Calculated properties

With LDA, we obtain for the (001) surface of pyrite FeS2 (space group Pa-3) (10.6 Å film) (remark: doubtful) a surface energy of 1.59 J/m2. Calculations on VNbO₄(100) (space group #119) (slab thickness = 7.7 Å) with PBE (remark: doubtful: it includes the strain energy of another functional's geometry) yield a surface energy of 0.58 J/m2. Calculations on the (11-20) surface of In5P3Sb2 (space group R3m) (4.3 Å film) with PBE+D3(BJ) (remark: doubtful: it includes the strain energy of another functional's geometry) yield a surface energy of 0.51 J/m2. With PBEsol, we obtain for C49 TiSi₂(100) (space group #63) (slab thickness = 5.3 Å) a surface energy of 2.32 J/m2. With PBE, we obtain for Y₂O₃(010) (space group #60) (slab thickness = 8.7 Å) a surface energy of 1.38 J/m2. As measured, Y2O3 (cubic, Ia-3) has a mean surface energy of 1.66 J/m² (surface enthalpy). With PBE, we obtain for hexagonal FeTe(101̄0) (slab thickness = 7.1 Å) a surface energy of 0.57 J/m2. Calculations on GaTaO₄(110) (space group #141) (slab thickness = 4.5 Å) with PET-MAD-S 1.6 (machine-learned potential) yield a surface energy of 1.08 J/m2. With LDA, we obtain for MgCO₃(110) (space group #62) (slab thickness = 9.4 Å) (remark: doubtful: it includes the strain energy of another functional's geometry) a surface energy of 1.00 J/m2. With PBE, we obtain for the (110) surface of Ta2W2Mo (space group I4mm) (4.6 Å film) a surface energy of 2.92 J/m2. Calculations on rock-salt InN(001) (slab thickness = 9.4 Å) with PBE+SOC (remark: doubtful: it includes the strain energy of another functional's geometry) yield a surface energy of 0.78 J/m2. With PET-MAD-S 1.6 (machine-learned potential), we obtain for ScZr₃Si₄(100) (space group #44) (slab thickness = 7.6 Å) a surface energy of 2.30 J/m2. Calculations on the (100) surface of monoclinic GaAlO3 (space group C2/m) (17.7 Å film) with SevenNet-0 (machine-learned potential) yield a surface energy of 0.43 J/m2.